polar o-ZrO2 with 6.25% of the cations replaced by Gd and 1.56% of the O sites left vacant as compensation, Zr30Gd2O63 SQS (one configuration), (001) film strained biaxially by +3%, collective polarization reversal with role reversal of polar and spacer layers by r2SCAN+rVV10 (remark: not checked against measurements) → ΔE between final and initial polarization states, E_final − E_initial, with dopants kept on their original sites -6.6 meV per formula unit, spontaneous polarisation along c, taken as half the switched charge 36.1 μC/cm2
C diffusion along the Rh(111)/N-terminated TiN(111) coincidence interface, 16:13 coincidence cell, rotation angle 13.9°, TiN strained by -0.4% and -0.4% by DFT (PBEsol) (remark: the same calculation in r2SCAN missed its lab check; an idealized interface) → interstitial C E_m ∥ [-101] 1.37 eV, interstitial C E_m ∥ [1-21] 1.37 eV
GaN(10-10) slab with 3.0 HCl per nm² adsorbed on its originally bare surface, 0.99 nm^2 surface supercell by r2SCAN+rVV10 (remark: from a provisional projection) → mean Cl-Ga ICOHP for added Cl bonded to 1 Ga -6.92 eV, ICOBI-derived mean bond order of Cl–Ga bonds formed by added Cl having 1 Ga in the first coordination shell 0.86
(-111)-oriented monoclinic HfO2 after surface hydroxylation (2.3 × 10¹⁴ terminal and 2.3 × 10¹⁴ bridging OH groups/cm²), surface O atom (bonded to 3 Hf, and to Si of the adsorbate; 1.2 Å below the adsorbate-free surface's top heavy atom) beside reacted SiH3Cl (split into SiH3 (on Hf and O) and Cl (on Hf)), adsorbate coverage of 0.76 per nm² by r2SCAN on r2SCAN+rVV10 geometries (remark: other products may be lower) → ground-state q_Bader(O) -1.48 e, Bader charge of O with the core hole (hole charge included) -0.90 e
3R-MoS2 (#160), Ru replacing Mo (RuMo) by r2SCAN+rVV10 (remark: the spin is unsure) → N_unpaired (q = +2) 0.0, N_unpaired (q = +1) 1, μ_Ru in the PAW sphere at defect charge state q = +1 0.31 μ_B
F-modified α-Al2O3(0001) with 15.3 nm⁻² bridge-bonded F, after 2:1 F-for-O substitution of 1.5 O nm⁻², 1.37 nm^2 surface supercell by r2SCAN+rVV10 (remark: a rebuilt layer, which a real surface needn't reach) → average Bader partial charge on added F with 3-fold Al coordination and at least one bonded Al more than 0.6 Å above it -0.92 e, average distance between added F and its bonded Al neighbors (3 in all, at least one more than 0.6 Å above it) 1.944 angstrom
polar orthorhombic (Pca21) HfO2 with Cd on 9.38% of the cation sites and compensating vacancies on 4.69% of the O sites, stress-free, one quasi-random Hf29Cd3O61 cell, uniform polarization reversal with oxygen crossing the cation planes, through Pbcm by HSE06 on r2SCAN+rVV10 geometries (remark: includes an atom's hop to another site) → calculated E_gap (at the transition state) 4.61 eV
diamond (C), interstitial Li atom (Li_i), defect charge +1, concentration 1e20 cm⁻³, carrier-phonon scattering not included by PBEsol (partly with r2SCAN force constants) + T-matrix and Boltzmann transport (remark: the same calculation in r2SCAN missed its lab check on dopants that give free carriers; from a small supercell, whose images affect the defect strongly) → lattice contribution to thermal conductivity at 300 K including boundary scattering with L_b = 20 nm 70.3 W/m·K, lattice contribution to thermal conductivity at 300 K including boundary scattering with L_b = 100 nm 229 W/m·K, lattice contribution to thermal conductivity at 300 K including boundary scattering with L_b = 1000 nm 649 W/m·K
O vacancy in amorphous In–Zn–O with a cation ratio In:Zn of 2:1, 168-atom model no. 7 by HISS (remark: a learned potential made the glass; not checked against measurements) → E_c − E(+2/0), lowest-energy site for each charge state -0.21 eV
the gas-phase dissociative electron attachment e⁻ + Nb(NtBu)(NEt2)2 → Nb(NtBu)(NEt2) + NEt2⁻ by r2SCAN-D4//ωB97X-D3(BJ) (remark: not checked against measurements; a ground state's spin is unsure) → thermodynamic threshold energy at 0 K 3.10 eV
second intermediate in the aqueous cleavage of the Si-O bond of SiF3-OSi(CH3)3 (a cluster model of a silylated oxide or low-k film) by OH⁻, 3 further explicit waters, etchant at 1 mol/L, associative path; at this point: adduct by B3LYP-D4/C-PCM → r(Si–O_leaving) 1.699 angstrom
monoclinic HfO2, space group P21/c, with Y on 9.38% and P on 9.38% of cation sites, zero external stress, random alloy modelled by one Hf26Y3P3O64 SQS by hybrid DFT (HSE06) (remark: not checked against measurements) → shortest pseudocubic lattice parameter 5.154 angstrom, intermediate pseudocubic lattice constant 5.234 angstrom, maximum pseudocubic lattice parameter 5.401 angstrom
Al-doped tetragonal (P42/nmc) Hf0.5Zr0.5O2 with Al on 12.5% of cation sites and compensating vacancies on 3.12% of O sites, epitaxially strained to the (001) plane of the polar phase at +2% biaxial strain, in its own lowest-energy orientation, single Hf14Zr14Al4O62 SQS by r2SCAN+rVV10 (remark: this method missed its lab check; the tetragonal cell is distorted, and is tetragonal only on average) → tr(ε^S)/3 (static, relative) 26.0, static relative permittivity perpendicular to the film plane, strain held fixed, 4-fold axis lying in the plane 28.0, smallest principal component of the clamped static dielectric tensor 20.1, intermediate principal value of the clamped static dielectric tensor 28.2, ε_max^S (static, largest principal value) 29.6
beta-Ga2O3 (#12), Fe replacing Ga (FeGa), 6-fold O-coordinated Ga site, mean distance 2.00 Å, total magnetic moment 5 μB for q = 0 and 4 μB for q = -1 by DFT (r2SCAN) (remark: one charge would lose its carrier to a band; this level is far from its measurements; from an extrapolated curve; such barriers missed their lab check, and real ones can be far lower) → activation barrier for capture of an electron at charge 0, Marcus model 0.25 eV
pristine p(2×2)-reconstructed Si(100) with buckled dimers, C atom (bonded to 3 H and Pt; C-Pt 2.03 Å; one of 2 alike) of intact adsorbed Pt(MeCp)Me3, adsorbate coverage of 0.85 per nm² by PBEsol ΔSCF on r2SCAN+rVV10 geometries (remark: not checked against measurements; partly dissociated, with a bond stretched by over 18%; at best metastable, as a reacted form is lower; less sure, as electrons probably drifted into a level that the hole pulls down) → core-level C 1s binding-energy shift (relative to C bonded to 3 H and Pt in gaseous Pt(MeCp)Me3) 0.07 eV
amorphous InGaZnO4 (cooled at 3 K/ps), Ga atom (with a share of the trapped electrons; neighbours O at 1.84, 1.90 and 1.99 Å; nearest metal In at 2.53 Å; 2.38 Å from the defect) at interstitial H (charge -1; as a hydroxyl; nearest metals Ga at 2.4 Å, Ga at 2.4 Å, Zn at 2.5 Å, In at 3.1 Å and In at 3.2 Å) by HSE06 on r2SCAN geometries (remark: such values missed their lab check; a learned potential made the glass; metals trap two of the electrons, and in HSE06 such forms are almost never as stable as charge +1; includes a lasting rearrangement of the glass) → ⁷¹Ga quadrupole coupling constant (C_Q) -29.2 MHz, electric-field-gradient (EFG) asymmetry η 0.67